Calculated properties

[rev-vdW-DF2] dissociation of adsorbed CHCOH into adsorbed CCOH and H on Ru(101̄5) (remark: this method missed its lab check): activation energy from the adsorbed reactant = 0.19 eV, E_TS relative to the gas-phase reactant = -3.66 eV